Formula & Symmetry & System & Functional & Remark & Result & observed \\
\hline
GeSi5 & Imm2 & - & GFN1-xTB (tight binding) & - & lowest zone-center optical phonon frequency (negative if imaginary) 100.4 cm^-1 & - \\
Hf8Al2C3N3 & P-3m1 & - & MACE-MPA-0 (machine-learned potential) & - & lowest zone-center optical phonon frequency (negative if imaginary) 33.81 cm^-1 & - \\
K2Ag2SeTe & P4mm & - & PBE & - & lowest zone-center optical phonon frequency (negative if imaginary) 11.25 cm^-1 & - \\
SnZnLu & #46 & - & SevenNet-0 (machine-learned potential) & doubtful: it relaxed to a cell whose proportions differ from the given one's by over 8% & lowest zone-center optical phonon frequency (negative if imaginary) 20.73 cm^-1 & - \\
YSc4N5 & #166 & - & PBEsol & - & lowest zone-center optical phonon frequency (negative if imaginary) 116.0 cm^-1 & - \\
ZnSnS2 & #6 & - & rVV10 & - & lowest zone-center optical phonon frequency (negative if imaginary) 47.09 cm^-1 & - \\
AlIn2P2As & #156 & - & PBEsol & - & lowest zone-center optical phonon frequency (negative if imaginary) 45.21 cm^-1 & - \\
NiFe2Mn & #12 & - & MEAM (force field) & - & lowest zone-center optical phonon frequency (negative if imaginary) 114.5 cm^-1 & - \\
ordered Na0.5Li0.5S & #156 & - & PBEsol & - & lowest zone-center optical phonon frequency (negative if imaginary) -48.93 cm^-1 & - \\
ZnGeCS & #25 & - & PBEsol & - & lowest zone-center optical phonon frequency (negative if imaginary) 129.6 cm^-1 & - \\
MgZn2Te3 & P63mc & - & MACE-MPA-0 (machine-learned potential) & - & lowest zone-center optical phonon frequency (negative if imaginary) 22.30 cm^-1 & - \\
Zn3Cs2N2O & #191 & - & LDA & - & lowest zone-center optical phonon frequency (negative if imaginary) -150.8 cm^-1 & - \\
NbHf5N6 & #164 & - & MACE-MPA-0 (machine-learned potential) & - & lowest zone-center optical phonon frequency (negative if imaginary) 61.50 cm^-1 & - \\
ordered Hf0.5Ti0.5S2 & #11 & - & r²SCAN & - & lowest zone-center optical phonon frequency (negative if imaginary) 60.64 cm^-1 & - \\
trigonal Se & P3121 & +2% uniaxial strain along [11-20] & PBE+D3(BJ) & doubtful: it relaxed to a cell whose proportions differ from the given one's by over 8% & lowest zone-center optical phonon frequency (negative if imaginary) 123.6 cm^-1; orientationally averaged electronic relative permittivity ε_r,∞ 20.30; polarization-averaged long-wavelength refractive index 4.505 & unstrained Se (trigonal, P3121): electronic permittivity 12 (along c, far-infrared reflectivity), refractive index 2.78 (at 10000 nm, in the basal plane, 300 K, constant from 9 to 23 um) \\
tetragonal SrTiO3 & I4/mcm & +1% uniaxial strain along [001] & PET-OMat-S (machine-learned potential) & - & lowest zone-center optical phonon frequency (negative if imaginary) -183.1 cm^-1 & - \\